Calculated properties

Q: What does DFT-PBEsol give for the Au2Cu (0001) surface (space group P-3m1, No. 164) (thickness t = 13.2 Å) (remark: doubtful: the k-mesh, or the interpolation on it, may be too coarse)?
A: The DOS within ~0.2 eV of EF is 0.290 states/eV per atom.

Q: What does DFT-PBE give for the (100) surface of BaZrGe2 (space group Pmn21) (5.8 Å film)?
A: The DOS within ~0.2 eV of EF is 0.505 states/eV per atom.

Q: What does DFT-r2SCAN give for the CoNiSi4 (110) surface (space group C2/m, No. 12) (thickness t = 10.8 Å)?
A: The DOS within ~0.2 eV of EF is 0.388 states/eV per atom.

Q: What does DFT-r2SCAN give for the HfCoNiSi2 (100) surface (space group I-4m2, No. 119) (thickness t = 7.4 Å) (remark: doubtful: the cells may differ in a second way, such as a distortion that only some of them made, so their differences needn't come from the stated change)?
A: The DOS within ~0.2 eV of EF is 0.666 states/eV per atom.

Task: estimate the DFT-r2SCAN result for the (001) surface of B33 ZrNi (space group Cmcm) (8.1 Å film).
Answer: DOS within ~0.2 eV of EF 0.876 states/eV per atom

Q: What does vdW-DF-cx give for the LaNiC2 (010) surface (space group Amm2, No. 38) (thickness t = 4.6 Å)?
A: The DOS within ~0.2 eV of EF is 0.755 states/eV per atom.

Q: What does DFT-PBEsol give for the PdAg3 (100) surface (space group I4/mmm, No. 139) (thickness t = 6.2 Å)?
A: The DOS within ~0.2 eV of EF is 0.304 states/eV per atom.

Task: estimate the DFT (LDA) result for TiS2 (space group P-3m1, No. 164).
Answer: DOS within ~0.2 eV of EF 0.208 states/eV per atom and mean carrier speed at the Fermi energy 3.582 10⁵ m/s

Q: What does DFT-PBE give for Mg4PdZn (space group C2/m, No. 12)?
A: The DOS within ~0.2 eV of EF is 0.281 states/eV per atom.

Q: What does DFT-PBE give for the WP2 (010) surface (space group Cmc2_1, No. 36) (thickness t = 5.5 Å)?
A: The DOS within ~0.2 eV of EF is 0.767 states/eV per atom.

Q: What does DFT-PBEsol give for the Co2NiSi6 (101) surface (space group I4/mmm, No. 139) (thickness t = 11.1 Å)?
A: The DOS within ~0.2 eV of EF is 0.383 states/eV per atom.

Q: What does DFT-PBEsol give for the (110) surface of CoPtPdNi (space group P4mm) (7.5 Å film)?
A: The DOS within ~0.2 eV of EF is 1.322 states/eV per atom, the spin polarization around the Fermi energy is -59.64 % and the largest local spin magnetic moment μ_spin is 2.006 μ_B.

Task: estimate the optB88-vdW result for the PtAgCuZn (110) surface (space group Pmm2, No. 25) (thickness t = 11.2 Å).
Answer: DOS within ~0.2 eV of EF 0.384 states/eV per atom

Task: estimate the DFT-PBE result for the θ-TaN (11-20) surface (space group P-6m2, No. 187) (thickness t = 5.9 Å).
Answer: DOS within ~0.2 eV of EF 0.575 states/eV per atom

Task: estimate the revPBE result for HfTe2 (space group P-3m1, No. 164).
Answer: DOS within ~0.2 eV of EF 0.291 states/eV per atom and mean carrier speed at the Fermi energy 5.017 10⁵ m/s

Task: estimate the PBE+D3 result for SrAl2Si2 (space group P-3m1, No. 164).
Answer: DOS within ~0.2 eV of EF 0.106 states/eV per atom

Q: What does optB88-vdW give for the Nb3CN2 (010) surface (space group Immm, No. 71) (thickness t = 6.6 Å)?
A: The DOS within ~0.2 eV of EF is 0.603 states/eV per atom.

Task: estimate the DFT-PBEsol result for the ScAgCdAl (110) surface (space group F-43m, No. 216) (thickness t = 7.0 Å).
Answer: DOS within ~0.2 eV of EF 0.613 states/eV per atom

Q: What does DFT-PBEsol give for the (100) surface of Ni2GeSi (space group P21) (13.7 Å film)?
A: The DOS within ~0.2 eV of EF is 0.407 states/eV per atom.

Task: estimate the vdW-DF-cx result for the Fe3Ni2 (001) surface (space group Immm, No. 71) (thickness t = 13.3 Å).
Answer: DOS within ~0.2 eV of EF 0.936 states/eV per atom, spin polarization around the Fermi energy -57.73 % and largest local spin magnetic moment μ_spin 2.614 μ_B

Task: estimate the DFT-PBEsol result for the CsCl-type ScRu (110) surface (thickness t = 9.1 Å).
Answer: DOS within ~0.2 eV of EF 0.976 states/eV per atom

Task: estimate the DFT-PBE result for the Li3Mg2 (110) surface (space group C2/m, No. 12) (thickness t = 9.1 Å) (remark: doubtful).
Answer: DOS within ~0.2 eV of EF 0.553 states/eV per atom

Task: estimate the DFT-PBEsol result for the (100) surface of SnP (space group I4mm) (5.7 Å film).
Answer: DOS within ~0.2 eV of EF 0.694 states/eV per atom

Q: What does DFT-PBEsol give for the ordered NbAs0.5P0.5 (010) surface (space group Imm2, No. 44) (thickness t = 5.1 Å)?
A: The DOS within ~0.2 eV of EF is 0.939 states/eV per atom.